* Pb(IO3)2 (C2/c): PBE volume 18 Å^3/atom
* FeTaP (P-62m): r2SCAN volume 13 Å^3/atom
* TlLuTa2O8 (P2): r2SCAN volume 13 Å^3/atom
* YB2C (Pbam): r2SCAN volume 11 Å^3/atom